Calculated properties

[PBEsol] orthorhombic Ba3SrSeTe3 (Amm2): heat of formation = -1.83 eV per atom
[r²SCAN] orthorhombic Ta2VMn2Co (Cmcm): heat of formation = -0.06 eV per atom
[HSE06] cubic TiNi5 (F-43m): heat of formation = -0.08 eV per atom
[rVV10] orthorhombic ZrSnS2Se2 (Pmn21), freestanding sheet, 1L: heat of formation = -0.82 eV per atom
[PBEsol] Ca2GaSi (Amm2): heat of formation = -0.54 eV per atom
[SevenNet-0 (machine-learned potential)] Pt4Se3SO16 (Imm2) (remark: doubtful: it relaxed to a cell whose proportions differ from the given one's by over 8%): heat of formation = -0.59 eV per atom
[optB88-vdW] monoclinic PdNb2S2Se4 (C2/m) (remark: doubtful: it includes the strain energy of another functional's geometry): heat of formation = -0.80 eV per atom
[PET-MAD-S 1.6 (machine-learned potential)] orthorhombic MgHgTe2 (Pmn21): heat of formation = -0.65 eV per atom
[r²SCAN+D3(BJ)-ATM] TiV2Si6 (C222): heat of formation = -0.53 eV per atom
[PBEsol] rhombohedral CoPd2Ni (R3m): heat of formation = 0.09 eV per atom
[OFR2] Ti4GaN2 (Cmcm) (remark: doubtful: it includes the strain energy of another functional's geometry): heat of formation = -1.40 eV per atom
[TM] HfZr2S2Te4 (Cm) (remark: doubtful: it includes the strain energy of another functional's geometry): heat of formation = -1.15 eV per atom
[r²SCAN] Y3RhPd2InSn2 (Amm2): heat of formation = -0.97 eV per atom
[HSE06] HfVO4 (Pmmm) (remark: doubtful: it includes the strain energy of another functional's geometry): heat of formation = -3.00 eV per atom
[r²SCAN] Y3AsS2 (Immm): heat of formation = -2.18 eV per atom
[r²SCAN] trigonal IrPt2 (P-3m1): heat of formation = 0.06 eV per atom
[HSE06] monoclinic BaScAuTe3 (P21/m): heat of formation = -1.33 eV per atom
[PET-MAD-S 1.6 (machine-learned potential)] orthorhombic CaPdSnGe (Cmc21): heat of formation = -0.64 eV per atom
[HSE06] trigonal MgRh3In2 (P-3m1) (remark: doubtful: it includes the strain energy of another functional's geometry): heat of formation = -0.76 eV per atom
[r²SCAN] monoclinic GaI2 (gallium(II) iodide) (C2): heat of formation = -0.65 eV per atom
[PBEsol] hexagonal Cu2Sn3 (P63/mmc): heat of formation = -0.03 eV per atom
[r²SCAN+SOC] tetragonal La2Pd4P3 (I-4m2) (remark: doubtful: it includes the strain energy of another functional's geometry): heat of formation = -1.19 eV per atom
[PET-MAD-S 1.6 (machine-learned potential)] Bi6Sb3AsSe4 (P1): heat of formation = -0.14 eV per atom
[r²SCAN] monoclinic Sc4Pb3Ge5 (Cm): heat of formation = -0.38 eV per atom
[MACE-MPA-0 (machine-learned potential)] monoclinic NbCuTe2 (P21/m): heat of formation = -0.34 eV per atom
[BLYP] orthorhombic SrAuSn2 (Cmcm) (remark: doubtful: it includes the strain energy of another functional's geometry): heat of formation = -0.47 eV per atom
[SOGGA11] monoclinic Ru5Pt3 (C2/m) (remark: doubtful: it includes the strain energy of another functional's geometry): heat of formation = 0.05 eV per atom
[PET-OMat-S (machine-learned potential)] monoclinic IrPtGe2 (P21/m): heat of formation = -0.42 eV per atom
[optB86b-vdW] monoclinic Ca2Zn3Al (Cm) (remark: doubtful: it includes the strain energy of another functional's geometry): heat of formation = -0.34 eV per atom
[MACE-MPA-0 (machine-learned potential)] hexagonal Zr3Ti3SiAs2 (P-62m): heat of formation = -0.95 eV per atom
[r²SCAN] cubic Y6Lu2O (Fm-3m): heat of formation = -0.65 eV per atom
[AM05] trigonal Al2B6N5P3 (P3m1) (remark: doubtful: it includes the strain energy of another functional's geometry): heat of formation = -0.64 eV per atom